Computed values

When ZnSiN₂ [#156] is calculated with DFT (PBE) (remark: without LO-TO splitting), the highest-frequency Γ mode without LO–TO splitting is 985 cm-1. When In5P4As [Imm2] is calculated with DFT (PBE) (remark: without LO-TO splitting), the highest-frequency Γ mode without LO–TO splitting is 320 cm-1. We ran DFT (PBEsol) on WVGe₂Si₂ [#123] (remark: without LO-TO splitting) and found that its highest-frequency Γ mode without LO–TO splitting is 411 cm-1. When Sn2GeSe6 [C2/m] is calculated with PET-OMat-S+D3(BJ) (machine-learned potential) (remark: without LO-TO splitting), the highest-frequency Γ mode without LO–TO splitting is 252 cm-1. When B2NP [R3m] is calculated with PET-OMat-S (machine-learned potential) (remark: without LO-TO splitting), the highest-frequency Γ mode without LO–TO splitting is 984 cm-1. We ran EAM (force field) on Ni2CuAl3 [Cmmm] (remark: without LO-TO splitting) and found that its highest-frequency Γ mode without LO–TO splitting is 311 cm-1. We ran DFT (PBEsol) on ordered Hg₀.₅Zn₀.₅Se [#186] (remark: without LO-TO splitting) and found that its highest-frequency Γ mode without LO–TO splitting is 227 cm-1. When Sn₃MgO₄ [#107] is calculated with PBEsol+D3 (remark: without LO-TO splitting), the highest-frequency Γ mode without LO–TO splitting is 558 cm-1.